First-principles data

Formula & Symmetry & System & Theory & Electron affinity [eV] \\
\hline
SnGe$_{2}$O$_{6}$(001) surface & C2/c & slab thickness = 5.3 Å & PBEsol & 5.76 \\
ordered HgS$_{0.6}$Te$_{0.4}$(11$\bar{2}$0) surface & R3m & slab thickness = 4.4 Å & PBE & 3.97 \\